Simulation summary

r2SCAN on HSE06 geometries gives As incorporated on the Si sublattice in beta-N4Si3 (charge -2, spin 1/2, about C1 symmetry, nucleus: N with 3 Si at 1.72 to 1.75 Å, 3.06 Å from the atom with the most spin) (remark: this charge is never the stable one; in a test radical the isotropic part was over 25% off the all-electron value) a ¹⁴N isotropic hyperfine coupling constant of 7.06 MHz and a ¹⁴N anisotropic hyperfine constant b (A∥ = a + 2b) of 2.03 MHz. r2SCAN on HSE06 geometries gives O on N's site next to a vacancy of N in Si2N2O (Cmc21) (charge +1, spin 1/2, about C1 symmetry, nucleus: N with 3 Si at 1.71 to 1.74 Å, 4.7 Å from the atom with the most spin) (remark: this charge is never the stable one; in a test radical the isotropic part was over 25% off the all-electron value) a ¹⁴N isotropic hyperfine coupling constant of 15.4 MHz and a ¹⁴N anisotropic hyperfine constant b (A∥ = a + 2b) of 3.33 MHz. HSE06 hybrid DFT gives interstitial Al in wurtzite AlN (P63mc) (charge +2, spin 1/2, about C3v symmetry, nucleus: N with 4 Al at 1.88 to 1.90 Å, 2.71 Å from the atom with the most spin, mean of 3 alike) (remark: this charge is never the stable one) a ¹⁴N isotropic hyperfine coupling constant of 31.5 MHz, a ¹⁴N anisotropic hyperfine constant b (A∥ = a + 2b) of 3.74 MHz, a Voronoi spin population of the atom of 0.085 electrons, a PAW-sphere s spin population of the atom of 0.011 electrons and a p-projected spin magnetization within the atom's PAW sphere of 0.047 electrons. DD-PBE0 on HSE06 geometries predicts that the Ni interstitial in wurtzite GaN (charge +1, spin 1/2, about Cs symmetry, nucleus: N with 1 Ni at 1.92 Å and 4 Ga at 1.93 to 2.10 Å, 1.92 Å from the atom with the most spin) has a ¹⁴N isotropic hyperfine coupling constant of 3.12 MHz, a ¹⁴N anisotropic hyperfine constant b (A∥ = a + 2b) of 3.66 MHz, an e²Qq/h (¹⁴N) of -0.59 MHz and a Voronoi spin population of the atom of 0.071 electrons.